Calculated properties

Within HISS, nitrogen substituting for oxygen in amorphous gallium zinc oxide with Ga:Zn = 5:1 (site: O, original bonds: O–Ga 1.86 Å, O–Ga 1.89 Å, O–Ga 1.98 Å) (remark: a learned potential made the glass; not checked against measurements, and a related check on crystals missed; a single hole may be bound too weakly; one site in one model; may include the glass's own relaxation) is found to have an effective two-electron correlation energy (U_eff) of 0.71 eV.
Within DD-PBE0, O interstitial in amorphous In-Ga-Zn-O (In:Ga:Zn = 3:1:2) (site relaxing to a peroxide at q = 0, d(O–Ga) = 1.92 Å and d(O–Zn) = 1.98 Å on the first O, d(O–Ga) = 2.02, 2.09 Å on the second) (remark: a learned potential made the glass; not checked against measurements, and a related check on crystals missed; a single hole may be bound too weakly; one site in one model) is found to have an effective two-electron correlation energy (U_eff) of -1.67 eV.
Within HISS, oxygen interstitial defect in a-In-Ga-O, In/Ga = 3/1 (site optimized at q = 0 to a peroxide unit, with In neighbors 2.09 and 2.23 Å from one O and 2.20 and 2.22 Å from the other) (remark: a learned potential made the glass; not checked against measurements, and a related check on crystals missed; a single hole may be bound too weakly; one site in one model) is found to have an effective two-electron correlation energy (U_eff) of -0.84 eV.
Within HSE06 (relaxed in HSE06), O2 as a molecular interstitial in an amorphous oxide with cation composition In:Zn = 2:1 (void-adjacent site whose q = 0 configuration is triplet O2 bound end-on to In, O–In = 2.56 Å, distal O not metal-bound) (remark: a learned potential made the glass; not checked against measurements, and a related check on crystals missed; one site in one model) is found to have an effective two-electron correlation energy (U_eff) of -0.31 eV.
C on Si's site near the interface of nitrided SiO2 on 4H-SiC(11-20) (in 4H-SiC, 3.7 Å from interface 2, site coordinated by 4 C) was studied in r2SCAN meta-GGA (remark: one site in one model; the same calculation in HSE06 missed its lab check), where its disproportionation energy U_eff for 2 D^q → D^(q+1) + D^(q−1), q = 0 equals 3.00 eV and its disproportionation energy U_eff for 2 D^q → D^(q+1) + D^(q−1), q = -1 equals 0.27 eV.
Within HISS, interstitial oxygen in amorphous InGaZnO4 quenched at 3 K/ps (at a site where it rests at charge 0 as a peroxide ion, with O bonded to Ga at 1.98 Å, In at 2.39 Å, In at 2.48 Å, and O bonded to Zn at 2.09 Å, Zn at 2.12 Å, Ga at 2.13 Å) (remark: a learned potential made the glass; not checked against measurements, and a related check on crystals missed; a single hole may be bound too weakly; one site in one model; includes a lasting rearrangement of the glass) is found to have an effective two-electron correlation energy (U_eff) of -1.07 eV.
nitrogen substituting for oxygen in amorphous indium gallium oxide with In:Ga = 1:2 (oxygen position formerly bound to one gallium (1.78 Å) and two indium atoms (2.05, 2.12 Å)) was studied in HSE06 hybrid DFT (remark: a learned potential made the glass; not checked against measurements, and a related check on crystals missed; a single hole may be bound too weakly; one site in one model; includes a lasting rearrangement of the glass), where its effective two-electron correlation energy (U_eff) equals 1.65 eV.
Al2O3/Al0.25Ga0.75N(0001) interface with a nearby oxygen vacancy (a-Al2O3/Al0.25Ga0.75N(000-1) N-face, interface 2, 3.2 Å into the a-Al2O3, site bonded to 3 Al) was studied in TASK (remark: one site in one model; includes a wider rearrangement of the stack; not converged with the cell's size; a lower structure may be missing; the same calculation in HSE06 missed its lab check), where its disproportionation energy U_eff for 2 D^q → D^(q+1) + D^(q−1), q = +1 equals 0.91 eV.
Within HSE06 (relaxed in HSE06), oxygen interstitial defect in a-In-Zn-O, In/Zn = 1/3 (at a site where it rests at charge 0 as a peroxide ion, with O bonded to Zn at 2.00 Å, Zn at 2.08 Å, Zn at 2.22 Å, and O bonded to Zn at 2.04 Å, In at 2.13 Å, Zn at 2.13 Å) (remark: a learned potential made the glass; not checked against measurements, and a related check on crystals missed; one site in one model; a lower form of another sort isn't counted) is found to have an effective two-electron correlation energy (U_eff) of -0.50 eV.
Within HSE06 hybrid DFT, V_N near the interfaces of Si3N4 on polar-terminated GaN (a-Si3N4/GaN(0001) Ga-face, interface 1, 5.1 Å into the a-Si3N4, site bonded to 3 Si) (remark: one site in one model; includes a wider rearrangement of the stack; this method missed its lab check) is found to have a disproportionation energy U_eff for 2 D^q → D^(q+1) + D^(q−1), q = 0 of 0.40 eV.
Within TASK, interstitial H near the Si(001)/Si4O5N2 interface (bonded to 1 Si (charge +1) or 1 Si (charge -1), 1.3 Å into Si from interface 1) (remark: one site in one model; includes a wider rearrangement of the stack; a lower state of another sort isn't counted; not converged with the cell's size; its depth differs with its charge; the same calculation in HSE06 missed its lab check) is found to have a disproportionation energy U_eff for 2 D^q → D^(q+1) + D^(q−1), q = 0 of -0.97 eV.
Within HISS, V_N near the interfaces of SiO2 on polar-terminated GaN (5.9 Å inside GaN from its N-polar (000-1) interface with SiO2 (interface 2), bonded to 4 Ga) (remark: one site in one model; the same calculation in HSE06 missed its lab check) is found to have a disproportionation energy U_eff for 2 D^q → D^(q+1) + D^(q−1), q = +1 of 2.77 eV and a disproportionation energy U_eff for 2 D^q → D^(q+1) + D^(q−1), q = 0 of 0.06 eV.
oxygen interstitial defect in a-In-Zn-O, In/Zn = 5/1 (where, in charge state 0, a peroxide bond joins an O lying 2.26 and 2.33 Å from two In atoms to an O lying 2.06 Å from Zn and 2.29 and 2.36 Å from two In atoms) was studied in HISS (remark: a learned potential made the glass; not checked against measurements, and a related check on crystals missed; a single hole may be bound too weakly; one site in one model), where its effective two-electron correlation energy (U_eff) equals -0.89 eV.
the O-site N dopant in amorphous InGaZnO (In/Ga/Zn = 1/4/1) (average of 3 substituted O sites with 1 In and 2 Ga neighbors) was studied in HSE06 hybrid DFT (remark: a learned potential made the glass; not checked against measurements, and a related check on crystals missed; a single hole may be bound too weakly), where its effective two-electron correlation energy (U_eff) equals 0.58 eV.
a Si vacancy defect near the (001) Si/HfO2 interface (4-fold Si-coordinated site in Si, 1.7 Å away from interface 1, where the upper Si(001) face meets HfO2) was studied in TASK (remark: one site in one model; the carrier is trapped on other atoms nearby; not converged with the cell's size; the same calculation in HSE06 missed its lab check), where its disproportionation energy U_eff for 2 D^q → D^(q+1) + D^(q−1), q = -1 equals 0.30 eV.
a near-interface Ge dangling bond with three O back-bonds at GeO2/Ge(001) (depth in a-GeO2 = 3.6 Å, relative to interface 2) was studied in HISS (remark: one site in one model; not converged with the cell's size; the same calculation in HSE06 missed its lab check), where its disproportionation energy U_eff for 2 D^q → D^(q+1) + D^(q−1), q = 0 equals 0.77 eV.
nitrogen substituting for oxygen in amorphous gallium zinc oxide with Ga:Zn = 2:1 (site: O, original bonds: O–Ga 1.85 Å, O–Ga 1.90 Å, O–Ga 1.90 Å) was studied in HSE06 (relaxed in HSE06) (remark: a learned potential made the glass; not checked against measurements, and a related check on crystals missed; one site in one model), where its effective two-electron correlation energy (U_eff) equals -0.50 eV.
an O vacancy near the interface of HfO2/SiO2 on Si(001) (0.2 Å into the Si from interface 4, the lower (001) face of Si against SiO2, at a site bonded to 2 Si) was studied in HSE06 hybrid DFT (remark: one site in one model; this method missed its lab check), where its disproportionation energy U_eff for 2 D^q → D^(q+1) + D^(q−1), q = -1 equals -1.34 eV.
A Si dangling bond (backed by three Si, a centre of the Pb family) near the interface of SiO2 on Si(111) (0.8 Å into the Si from interface 2) was studied in r2SCAN meta-GGA (remark: one site in one model; the same calculation in HSE06 failed its lab check), where its disproportionation energy U_eff for 2 D^q → D^(q+1) + D^(q−1), q = 0 equals 0.86 eV.
Within HISS, an O vacancy near the interface of amorphous Al2O3 on amorphous InGaZnO4 (3.1 Å into the amorphous Al2O3 from interface 2, at a site bonded to 3 Al) (remark: one site in one model; not converged with the cell's size; a lower structure may be missing; the same calculation in HSE06 missed its lab check) is found to have a disproportionation energy U_eff for 2 D^q → D^(q+1) + D^(q−1), q = +1 of -0.59 eV.
an interstitial O2 molecule in amorphous In-Ga-Zn oxide (In:Ga:Zn = 1:3:6) (void-adjacent site whose q = 0 configuration is triplet O2 bound end-on to Zn, O–Zn = 2.43 Å, distal O not metal-bound) was studied in r2SCAN meta-GGA (remark: a learned potential made the glass; not checked against measurements, and a related check on crystals missed; one site in one model), where its effective two-electron correlation energy (U_eff) equals 0.11 eV.
Within HSE06 hybrid DFT, interstitial O near the interface of amorphous SiO2 on amorphous InGaZnO4 (6.2 Å into the amorphous InGaZnO4 from interface 2, bonded to 1 In + 1 O + 1 Zn at charge +2, bonded to 2 Ga + 1 In + 1 Zn at charge -2) (remark: one site in one model; includes a wider rearrangement of the stack; the defect moves or rebonds away from this site; not converged with the cell's size; its depth differs with its charge; this method missed its lab check) is found to have a disproportionation energy U_eff for 2 D^q → D^(q+1) + D^(q−1), q = -1 of -0.99 eV.
Within r2SCAN meta-GGA, an O vacancy near the interface of m-HfO2(001) on a-SiO2 (m-HfO2, 3.5 Å from interface 2, 3×Hf coordination) (remark: one site in one model; the same calculation in HSE06 missed its lab check) is found to have a disproportionation energy U_eff for 2 D^q → D^(q+1) + D^(q−1), q = -1 of 0.09 eV.
the O-site N dopant in amorphous InGaZnO (In/Ga/Zn = 1/1/4) (oxygen site, nearest neighbors in the defect-free cell: Ga 1.84 Å, Zn 1.99 Å, In 2.18 Å, Zn 2.25 Å) was studied in HSE06 hybrid DFT (remark: a learned potential made the glass; not checked against measurements, and a related check on crystals missed; a single hole may be bound too weakly; one site in one model), where its effective two-electron correlation energy (U_eff) equals 0.27 eV.